DFT results

Compound	Space group	Functional	Result
BaSeS2	No. 113	r2SCAN+rVV10	ab-plane hole mass 1.5 m_e; hole mass parallel to the c-axis 1.4 m_e
Na3LiTi2O6 (sodium lithium titanium oxide)	No. 12	DFT (r2SCAN)	m*h,a 1.5 m_e; hole effective mass along the b axis 1.5 m_e; mh* (⊥ ab plane) 20 m_e
Cm(OH)2Cl	No. 11	DFT (r2SCAN)	hole eff. mass (2° from a) 7.0 m_e; hole effective mass along the b axis 8.3 m_e
CrCmO4Cl	C2/m	DFT (r2SCAN)	hole mass parallel to the c-axis 0.68 m_e
AgMnCl5 (silver manganese chloride)	No. 9	r2SCAN+U+rVV10	hole effective mass along the b axis 2.8 m_e; m*h (9° off [101]) 6.2 m_e; m*h (9° off [10−1]) 21 m_e
Na6W6O19(SeO3)2	No. 5	DFT (r2SCAN)	hole effective mass along the b axis 17 m_e
Cs2Pa3IrO12 (cesium protactinium iridium oxide)	No. 12	DFT (r2SCAN)	m*h,a 6.0 m_e; hole effective mass along the b axis 8.7 m_e
KTP-type RbSnO(AsO4)	-	DFT (r2SCAN)	hole mass parallel to the c-axis 1.5 m_e; hole effective mass along the b axis 8.5 m_e
C12H11N3O3	No. 2	r2SCAN+rVV10	m*h (12° off [011]) 6.2 m_e; m*h (11° off [1−11]) 11 m_e; m*h (18° off [110]) 24 m_e
ordered HfSe1.5S1.5	No. 6	r2SCAN+rVV10	hole effective mass along the b axis 0.19 m_e; hole eff. mass (13° from a) 2.1 m_e; m* of holes at 13° from the normal to (001) 5.1 m_e
UV2O6	P42/mnm	r2SCAN+U	ab-plane hole mass 3.7 m_e; hole mass parallel to the c-axis 3.2 m_e
C4H10N4O2	No. 15	r2SCAN+rVV10	hole effective mass at 2° from the a* axis 12 m_e; mh* (2° from c) 44 m_e
RbDyGeBr6	No. 149	r2SCAN+rVV10	ab-plane hole mass 7.3 m_e; hole mass parallel to the c-axis 9.5 m_e
In3SCl7	No. 156	r2SCAN+rVV10	ab-plane hole mass 35 m_e; hole mass parallel to the c-axis 2.5 m_e
stibivanite-2O (VSb2O5)	-	r2SCAN+U	m*h,a 4.6 m_e; hole effective mass along the b axis 34 m_e
Fr2Ga2As2O	No. 12	r2SCAN+rVV10	hole effective mass along the b axis 1.6 m_e; hole effective mass at 3° from the a* axis 1.9 m_e; mh* (3° from c) 3.0 m_e
Ca2InGaTe5 (calcium indium gallium telluride)	No. 36	r2SCAN+rVV10	hole mass parallel to the c-axis 0.60 m_e; m*h,a 0.89 m_e; hole effective mass along the b axis 3.1 m_e
KPbMoF6 (potassium lead molybdenum fluoride)	No. 163	r2SCAN+U	ab-plane hole mass 27 m_e
LiUI6 (lithium uranium iodide)	No. 5	r2SCAN+rVV10	hole effective mass along the b axis 0.72 m_e; m*h (10° off [101]) 1.1 m_e; m*h (9° off [10−1]) 7.8 m_e
LaMg2CrN4 (lanthanum magnesium chromium nitride)	No. 31	DFT (r2SCAN)	m*h,a 3.0 m_e; hole mass parallel to the c-axis 4.3 m_e; hole effective mass along the b axis 6.3 m_e
LiBiZnF6 (lithium bismuth zinc fluoride)	No. 163	DFT (r2SCAN)	ab-plane hole mass 1.6 m_e; hole mass parallel to the c-axis 1.0 m_e
LiAm(CN2)2	No. 11	DFT (r2SCAN)	m*h (11° off [10−1]) 1.9 m_e; m*h (22° off [101]) 2.8 m_e; hole effective mass along the b axis 2.9 m_e
NaCuF4	P21/c	DFT (r2SCAN)	hole mass parallel to the c-axis 2.3 m_e; hole effective mass along the b axis 5.2 m_e; hole effective mass along a* 12 m_e
C6H8BKN4	No. 36	r2SCAN+rVV10	hole mass parallel to the c-axis 13 m_e; m*h,a 20 m_e; hole effective mass along the b axis 29 m_e